First-principles data

4H-CSi (P6_3mc, No. 186), Pd_Si center, 4H, Si(h) site, q = +2 by DFT-PBEsol (remark: from a small supercell, whose images affect the defect strongly) → nearest-neighbor Pd–C distance (4 C atoms) 2.01 Å, stretching force constant between palladium and each of its 4 nearest carbon atoms 8.0 eV/Å²